Calculated properties

| Formula | Space group | System | Functional | Result |
|---|---|---|---|---|
| ZrNi2Cd3 | P6/mmm | - | GGA-PBEsol | density of states within about 0.2 eV of the Fermi energy 0.777 states/eV per atom; Hill shear modulus 39.90 GPa; E_VRH 107.9 GPa; C11 164.5 GPa; C12 110.9 GPa; C13 86.98 GPa |
| HfPtAgCu | I-4m2 | on the lattice of HfPtPdCu | r²SCAN | density of states within about 0.2 eV of the Fermi energy 0.423 states/eV per atom; average electron speed at the Fermi level 3.489 10⁵ m/s; Drude plasma energy ħω_p averaged over directions 3.434 eV; unscreened plasma energy in the basal plane 3.841 eV; intraband plasma energy for polarisation parallel to the c axis 2.422 eV; mean ρ0 × λ over crystal directions 19.85 10⁻¹⁶ Ω m² |